Relaxed structures from a DFT study of the reaction O-H* + O-Hf(OtBu)3* → (O)2Hf(OtBu)2* + tBuOH (later ligand exchange; following O-H* + Hf(OtBu)4 → O-Hf(OtBu)3* + tBuOH; the grafted Hf is bonded to two O of the surface) on hydroxylated monoclinic HfO2(-111), with 2.3 terminal OH and 2.3 bridging OH per nm²

They can include metastable forms and reference structures, such as a clean host or a free molecule. Learned potentials proposed many of the starting structures, and made any amorphous part.

A slab (C8H28Hf37O80), relaxed in r2SCAN+rVV10 with the first 45 atoms held:
153
Lattice="11.8704 0 0 -4.9449 11.0328 0 0 0 30" pbc="T T F"
H 5.751 0.775 6.004
H 0.148 4.439 6
H 6.411 8.122 6.001
O 6.536 0.742 6.556
O 0.933 4.409 6.553
O 7.196 8.091 6.554
H 7.313 2.317 6.789
H 1.708 5.995 6.787
H -3.897 9.674 6.787
O 7.827 3.063 7.194
O 2.221 6.74 7.193
O -3.384 10.418 7.194
O 10.59 0.437 7.717
O 4.985 4.115 7.717
O -0.62 7.793 7.717
O 4.18 0.523 7.891
O -1.425 4.201 7.891
O 4.84 7.878 7.891
O 1.743 1.992 8.309
Hf 9.5 2.307 8.263
O 8.008 5.67 8.308
Hf 3.895 5.984 8.263
O 2.403 9.348 8.307
Hf -1.71 9.662 8.263
Hf 6.26 0.164 8.485
O 8.253 0.694 8.528
Hf 3.756 2.563 8.468
Hf 0.655 3.841 8.484
O 2.648 4.372 8.528
Hf -1.849 6.241 8.467
Hf 6.92 7.519 8.484
O -2.957 8.05 8.527
Hf 4.416 9.918 8.467
Hf 0.508 0.409 8.787
Hf 6.774 4.087 8.787
Hf 1.168 7.764 8.787
O 5.817 2.115 9.188
O 0.213 5.793 9.187
O 6.478 9.47 9.187
O -0.555 2.245 9.378
O 5.71 5.923 9.378
O 0.105 9.6 9.378
O 8.502 3.201 9.729
O 2.897 6.879 9.728
O -2.708 10.556 9.728
O 3.687 2.771 10.431
O 4.376 10.143 10.425
O -1.887 6.475 10.457
O 6.614 0.162 10.77
O 1.012 3.858 10.816
O 7.297 7.508 10.808
O 0.206 0.297 10.94
O 6.458 3.978 10.938
O 0.863 7.644 10.957
Hf 5.489 1.975 11.279
Hf -0.133 5.677 11.339
Hf 6.171 9.326 11.293
Hf -0.267 2.289 11.544
O 4.879 7.775 11.538
Hf 0.395 9.638 11.536
O 4.213 0.405 11.582
O -1.387 4.087 11.568
Hf 5.981 5.973 11.557
O 9.642 1.691 11.697
Hf 8.511 3.502 11.74
O 3.999 5.356 11.675
Hf 2.919 7.192 11.737
O -1.569 9.015 11.727
Hf -2.7 10.835 11.757
Hf 8.37 0.128 11.957
Hf 2.747 3.794 12.002
Hf -2.827 7.449 12.057
O 1.742 1.787 12.349
O 8.012 5.476 12.33
O 2.446 9.179 12.307
O 7.241 1.965 12.488
O -3.968 9.29 12.535
O 1.636 5.651 12.597
O 4.505 2.95 12.822
O 5.215 10.345 12.833
O -1.086 6.544 12.972
O 0.434 9.958 13.54
O -0.265 2.641 13.6
O 5.946 6.261 13.578
O 3.274 7.28 13.845
O 8.844 3.559 13.905
O -2.416 10.908 13.909
O 8.061 0.016 14.05
O 2.351 3.635 14.112
O -3.18 7.324 14.172
Hf 7.631 5.338 14.429
Hf 1.485 1.674 14.495
Hf 2.172 9.088 14.456
O 5.63 1.361 14.729
Hf 2.089 5.708 14.737
Hf 7.609 1.936 14.784
Hf 4.49 3.141 14.771
O 6.217 8.739 14.799
Hf -3.648 9.282 14.833
Hf 5.166 10.569 14.793
O 6.499 3.72 14.942
O 0.915 7.503 14.86
O 0.237 0.096 14.99
Hf -1.061 6.944 15.024
Hf -0.592 10.824 15.007
Hf -1.265 3.476 15.073
O 4.096 5.097 15.122
O 0.095 5.11 15.214
Hf 4.933 7.128 15.192
O -1.49 8.969 15.298
O 9.681 1.622 15.422
O 3.256 1.635 15.589
O 3.911 9.125 15.582
O 9.303 5.335 15.717
O 6.696 6.29 16.07
O 1.095 10.066 16.078
O 0.375 2.573 16.157
O 3.101 6.719 16.434
H 1.61 10.818 16.474
O 7.327 1.337 16.716
H 0.885 3.184 16.696
O -3.767 8.672 16.738
H 2.7 7.478 16.87
H 8.133 1.285 17.236
Hf 8.315 6.825 17.181
O -1.437 6.923 17.266
H 0.884 8.265 17.41
H 1.097 6.549 17.875
H -1.249 9.464 18.055
C 0.708 7.52 18.187
H 5.037 6.312 18.432
C -0.774 7.402 18.47
H 5.504 8.01 18.687
O 7.653 6.494 18.949
C -1.347 8.755 18.878
H 1.243 7.826 19.089
H -2.405 8.685 19.141
H -0.581 5.397 19.245
C 5.333 7.049 19.181
C -0.987 6.36 19.566
H -0.809 9.142 19.746
H 6.146 4.496 19.752
H -2.045 6.235 19.799
C 6.601 6.599 19.902
H 4.505 7.17 19.884
C 6.406 5.221 20.525
H -0.468 6.663 20.478
H 7.174 8.597 20.485
H 7.326 4.894 21.012
C 7.021 7.622 20.951
H 5.606 5.24 21.268
H 7.955 7.313 21.425
H 6.256 7.722 21.723

A slab (C8H28Hf37O80), relaxed in r2SCAN+rVV10 with the first 45 atoms held:
153
Lattice="11.8704 0 0 -4.9449 11.0328 0 0 0 30" pbc="T T F"
H 5.751 0.775 6.004
H 0.148 4.439 6
H 6.411 8.122 6.001
O 6.536 0.742 6.556
O 0.933 4.409 6.553
O 7.196 8.091 6.554
H 7.313 2.317 6.789
H 1.708 5.995 6.787
H -3.897 9.674 6.787
O 7.827 3.063 7.194
O 2.221 6.74 7.193
O -3.384 10.418 7.194
O 10.59 0.437 7.717
O 4.985 4.115 7.717
O -0.62 7.793 7.717
O 4.18 0.523 7.891
O -1.425 4.201 7.891
O 4.84 7.878 7.891
O 1.743 1.992 8.309
Hf 9.5 2.307 8.263
O 8.008 5.67 8.308
Hf 3.895 5.984 8.263
O 2.403 9.348 8.307
Hf -1.71 9.662 8.263
Hf 6.26 0.164 8.485
O 8.253 0.694 8.528
Hf 3.756 2.563 8.468
Hf 0.655 3.841 8.484
O 2.648 4.372 8.528
Hf -1.849 6.241 8.467
Hf 6.92 7.519 8.484
O -2.957 8.05 8.527
Hf 4.416 9.918 8.467
Hf 0.508 0.409 8.787
Hf 6.774 4.087 8.787
Hf 1.168 7.764 8.787
O 5.817 2.116 9.188
O 0.213 5.793 9.187
O 6.478 9.47 9.187
O -0.556 2.245 9.378
O 5.71 5.923 9.378
O 0.104 9.6 9.378
O 8.502 3.201 9.728
O 2.897 6.879 9.728
O -2.708 10.556 9.728
O 3.687 2.771 10.432
O 4.376 10.141 10.426
O -1.888 6.475 10.456
O 6.613 0.161 10.771
O 1.012 3.858 10.815
O 7.295 7.506 10.808
O 0.207 0.297 10.939
O 6.458 3.977 10.938
O 0.864 7.644 10.958
Hf 5.488 1.975 11.281
Hf -0.133 5.677 11.34
Hf 6.171 9.325 11.293
Hf -0.266 2.289 11.54
O 4.878 7.775 11.544
Hf 0.395 9.637 11.535
O 4.214 0.405 11.59
O -1.388 4.088 11.571
Hf 5.981 5.971 11.554
O 9.641 1.69 11.694
Hf 8.512 3.499 11.74
O 3.999 5.355 11.672
Hf 2.918 7.189 11.739
O -1.571 9.016 11.724
Hf -2.702 10.834 11.756
Hf 8.37 0.128 11.959
Hf 2.747 3.794 12.004
Hf -2.827 7.451 12.057
O 1.745 1.788 12.347
O 8.013 5.473 12.331
O 2.448 9.177 12.31
O 7.241 1.963 12.489
O -3.971 9.29 12.534
O 1.636 5.646 12.602
O 4.505 2.953 12.826
O 5.224 10.354 12.834
O -1.085 6.556 12.965
O 0.431 9.947 13.54
O -0.261 2.64 13.59
O 5.945 6.255 13.575
O 3.264 7.274 13.849
O 8.843 3.549 13.91
O -2.436 10.908 13.911
O 8.064 0.014 14.052
O 2.348 3.627 14.118
O -3.182 7.322 14.172
Hf 7.626 5.333 14.426
Hf 1.49 1.683 14.491
Hf 2.167 9.082 14.46
O 5.633 1.355 14.721
Hf 7.609 1.93 14.792
Hf 4.491 3.136 14.777
Hf 2.085 5.697 14.752
O 6.215 8.738 14.791
Hf -3.65 9.278 14.845
Hf 5.165 10.562 14.793
O 0.916 7.495 14.881
O 6.5 3.715 14.953
Hf -1.063 6.941 15.021
Hf -0.596 10.822 15.003
O 0.24 0.097 15.06
Hf -1.259 3.481 15.063
O 4.098 5.094 15.114
O 0.08 5.099 15.164
Hf 4.929 7.124 15.184
O -1.494 8.97 15.294
O 9.681 1.612 15.448
O 3.264 1.619 15.58
O 3.909 9.123 15.581
O 9.293 5.338 15.716
O 6.692 6.292 16.064
O 1.088 10.065 16.077
O 0.347 2.576 16.161
O 3.117 6.715 16.441
H 1.6 10.818 16.475
O 7.312 1.332 16.722
H 0.066 1.81 16.673
O -3.768 8.663 16.744
H 2.712 7.47 16.881
Hf 8.321 6.806 17.17
H 8.113 1.279 17.25
O -1.43 6.917 17.252
H 0.886 8.264 17.437
H 1.104 6.54 17.871
H 5.45 5.096 18.118
H -1.27 9.438 18.094
C 0.709 7.503 18.198
C -0.774 7.371 18.47
H 5.274 7.565 18.491
O 7.63 6.393 18.914
C -1.36 8.711 18.902
H 1.235 7.794 19.111
H 6.378 4.085 19.241
C 5.728 4.959 19.165
H -0.576 5.352 19.199
H -2.418 8.626 19.165
C -0.991 6.303 19.54
C 5.568 7.436 19.537
H 4.82 4.767 19.741
C 6.447 6.199 19.688
H -2.051 6.169 19.762
H -0.827 9.086 19.779
H 6.11 8.329 19.853
H 4.657 7.344 20.133
H -0.483 6.589 20.463
C 6.878 6.013 21.137
H 7.537 5.147 21.223
H 7.418 6.895 21.486
H 6.012 5.855 21.783

A slab (C8H28Hf37O80), relaxed in r2SCAN+rVV10 with the first 45 atoms held:
153
Lattice="11.8704 0 0 -4.9449 11.0328 0 0 0 30" pbc="T T F"
H 5.751 0.775 6.004
H 0.148 4.439 6
H 6.411 8.122 6.001
O 6.536 0.742 6.556
O 0.933 4.409 6.553
O 7.196 8.091 6.554
H 7.313 2.317 6.789
H 1.708 5.995 6.787
H -3.897 9.674 6.787
O 7.827 3.063 7.194
O 2.221 6.74 7.193
O -3.384 10.418 7.194
O 10.59 0.437 7.717
O 4.985 4.115 7.717
O -0.62 7.793 7.717
O 4.18 0.523 7.891
O -1.425 4.201 7.891
O 4.84 7.878 7.891
O 1.743 1.992 8.309
Hf 9.5 2.307 8.263
O 8.008 5.67 8.308
Hf 3.895 5.984 8.263
O 2.403 9.348 8.307
Hf -1.71 9.662 8.263
Hf 6.26 0.164 8.485
O 8.253 0.694 8.528
Hf 3.756 2.563 8.468
Hf 0.655 3.841 8.484
O 2.648 4.372 8.528
Hf -1.849 6.241 8.467
Hf 6.92 7.519 8.484
O -2.957 8.05 8.527
Hf 4.416 9.918 8.467
Hf 0.508 0.409 8.787
Hf 6.774 4.087 8.787
Hf 1.168 7.764 8.787
O 5.817 2.116 9.188
O 0.213 5.793 9.187
O 6.478 9.47 9.187
O -0.556 2.245 9.378
O 5.71 5.923 9.378
O 0.104 9.6 9.378
O 8.502 3.201 9.728
O 2.897 6.879 9.728
O -2.708 10.556 9.728
O 3.703 2.78 10.431
O -1.889 6.466 10.438
O 4.378 10.148 10.433
O 6.624 0.176 10.798
O 1.015 3.846 10.811
O 7.3 7.534 10.812
O 6.459 3.975 10.947
O 0.208 0.295 10.953
O 0.849 7.654 10.956
Hf 5.505 1.983 11.274
Hf -0.114 5.664 11.32
Hf 6.157 9.331 11.27
O 4.212 0.416 11.531
O -1.396 4.082 11.519
O 4.873 7.772 11.503
Hf -0.287 2.298 11.584
Hf 5.978 5.985 11.577
Hf 0.385 9.655 11.598
O 9.627 1.666 11.715
Hf 8.514 3.503 11.738
O 4.023 5.354 11.717
Hf 2.903 7.198 11.739
Hf -2.676 10.879 11.743
O -1.586 9.031 11.754
Hf 8.356 0.109 11.999
Hf 2.749 3.799 11.989
Hf -2.808 7.43 12.001
O 1.746 1.801 12.346
O 8.004 5.479 12.324
O 2.42 9.175 12.303
O 7.231 1.963 12.556
O 1.634 5.654 12.551
O -3.97 9.326 12.574
O 4.52 2.89 12.841
O -1.102 6.526 12.913
O 5.213 10.25 12.86
O -0.269 2.678 13.614
O 5.996 6.391 13.596
O 0.408 10.053 13.6
O 8.876 3.553 13.829
O 3.272 7.268 13.831
O -2.352 10.939 13.921
O 2.377 3.701 14.057
O -3.197 7.334 14.089
O 3.062 11.026 14.078
Hf 7.719 5.405 14.433
Hf 1.462 1.746 14.479
Hf 2.115 9.085 14.459
Hf -3.567 9.309 14.619
Hf 7.714 2.003 14.743
Hf 2.037 5.699 14.736
O 0.87 7.45 14.709
Hf 4.533 3.228 14.764
O 6.53 3.803 14.814
Hf 5.212 10.513 14.801
O 0.317 0.07 15.004
Hf -1.104 6.841 14.961
O 6.407 8.718 15.136
O 9.753 1.42 15.19
O 5.768 1.456 15.195
Hf -1.365 3.46 15.194
O 0.119 5.049 15.179
O 4.109 5.137 15.203
Hf 4.884 7.155 15.183
Hf -0.619 11.008 15.205
O -1.644 8.85 15.436
O 3.255 1.795 15.477
O -2.389 5.331 15.492
O 3.944 9.075 15.53
O 1.044 9.755 16.091
O 0.343 2.549 16.18
O 6.579 6.206 16.175
O 2.984 6.755 16.435
O 8.608 2.985 16.463
H 6.283 5.442 16.68
H 0.155 1.802 16.758
H 8.165 3.74 16.862
H 2.583 7.515 16.87
O -1.197 10.73 17.132
O -0.755 7.106 17.251
Hf -0.213 9.122 17.439
H -0.802 4.353 17.575
H 9.469 5.1 17.88
H 6.687 0.706 18.078
H 1.268 5.537 18.095
H 3.032 10.531 18.142
C -1.394 4.963 18.263
C -0.713 6.304 18.47
C 7.354 0.159 18.75
C 0.737 6.076 18.881
H 1.251 7.019 19.076
O 0.813 9.421 19.052
H -1.436 4.424 19.211
H -2.509 7.266 19.197
H 7.999 0.879 19.259
C -1.488 7.081 19.538
H 4.907 0.745 19.844
H 0.779 5.479 19.794
H -1.001 8.032 19.783
C 1.599 10.378 19.756
H 3.184 8.959 20.127
C 5.592 0.248 20.534
H -1.535 6.514 20.47
C 2.52 9.612 20.698
H 6.144 1.008 21.092
H 0.061 10.69 21.241
H 3.133 10.297 21.288
H 1.932 8.995 21.381
